Calculated properties

Calculations on the (100) face of SrAuCuGe2 [#119] (4.3 Å slab) with r²SCAN+SOC yield an average DOS within approximately ±0.2 eV of the Fermi level of 0.561 states/eV per atom. With DFT (PBEsol), we obtain for the (110) face of ordered Hf1.5Zr0.5Pd [#99] (4.6 Å slab) an average DOS within approximately ±0.2 eV of the Fermi level of 1.124 states/eV per atom. With optPBE-vdW, we obtain for the (11-20) face of Sc4Pd2NiZn [#166] (11.5 Å slab) an average DOS within approximately ±0.2 eV of the Fermi level of 0.832 states/eV per atom. Calculations on the (110) face of TiRu2Al [#123] (8.5 Å slab) with r²SCAN+rVV10 yield an average DOS within approximately ±0.2 eV of the Fermi level of 0.594 states/eV per atom. With hybrid DFT (HSE06), we obtain for the (101) face of Zr2Ta2Rh [#139] (13.0 Å slab) an average DOS within approximately ±0.2 eV of the Fermi level of 0.739 states/eV per atom. With DFT (r2SCAN), we obtain for a slab model of the (001) surface of Ti3Ni (approximately 8 Å thick, with Fe on the outermost Ni sites) an average DOS within approximately ±0.2 eV of the Fermi level of 1.151 states/eV per atom. Calculations on ZrRhAs [#189] with hybrid DFT (HSE06) yield an average DOS within approximately ±0.2 eV of the Fermi level of 0.285 states/eV per atom. Calculations on the (100) surface of Ba2Sr6Ca [C2/m] (12.5 Å film) with DFT (r2SCAN) (remark: doubtful) yield an average DOS within approximately ±0.2 eV of the Fermi level of 1.481 states/eV per atom. Calculations on the (110) face of MgCoAs [#62] (5.0 Å slab) with r²SCAN+rVV10 yield an average DOS within approximately ±0.2 eV of the Fermi level of 0.249 states/eV per atom, a spin polarization P close to the Fermi level of -53.35 % and a largest single-site spin moment (m_max) of 1.626 μB. With DFT (r2SCAN), we obtain for Ag2In3 [#12] an average DOS within approximately ±0.2 eV of the Fermi level of 0.344 states/eV per atom. Calculations on Cu2VS4 [#111] with DFT (r2SCAN) yield an average DOS within approximately ±0.2 eV of the Fermi level of 0.772 states/eV per atom. Calculations on the (11-20) face of Ti4CrAlC2 [#187] (7.5 Å slab) with DFT (PBEsol) yield an average DOS within approximately ±0.2 eV of the Fermi level of 0.848 states/eV per atom, a spin polarization P close to the Fermi level of 0.10 % and a largest single-site spin moment (m_max) of 0.295 μB.